{"formula": "SnSi2", "sg": "I41/amd, #141", "case": "+1.6% (110) biaxial strain", "xc": "PBEsol0", "remark": "doubtful", "theoretical Eg [eV]": 1.11}
{"formula": "TiTa2Mo3", "sg": "P4/mmm, #123", "xc": "HSE06", "theoretical Eg [eV]": 0.00}
{"formula": "NaAlSeS", "sg": "C2, #5", "xc": "HSE06", "theoretical Eg [eV]": 3.98}
{"formula": "Ba2TiSnO6", "sg": "Fm-3m, #225", "xc": "HSE06", "theoretical Eg [eV]": 4.49}